Within SevenNet-l3i5 (machine-learned potential), tetragonal Cd$_3$PtBa in I4mm is found to have a bulk modulus K of 44 GPa.
orthorhombic Cu$_4$PdLa in Cmmm was studied in r²SCAN, where its E$_{form}$ equals -0.32 eV atom⁻¹.
TiNb3CN3 in Pm-3m was studied in HSE, where its bulk modulus K equals 333 GPa.
Within r²SCAN, tetragonal Ga$_2$MgGeN$_4$ in I-42m (-1% uniaxial strain along [001]) is found to have a lowest Γ-point phonon frequency excluding acoustic modes (imaginary reported as negative) of 208.2 cm-1.
Ti5HfN6 in P-3m1 was studied in GGA-PBEsol, where its volume equals 9.7 Å³ per atom.
Within GGA-PBEsol, tetragonal Ca$_2$Rb$_2$AsSb in P4mm is found to have a mean clamped-ion dielectric constant of 6.135 and a long-wavelength index of refraction (isotropic average) of 2.477.
tetragonal RbClF in I4/mmm (on the lattice of KClF) was studied in mBJ, where its computed energy gap equals 4.46 eV.
Within r²SCAN, monoclinic Bi$_3$Ga$_3$Cd$_3$SeS$_2$ in Cm is found to have an E$_{form}$ of -0.39 eV atom⁻¹.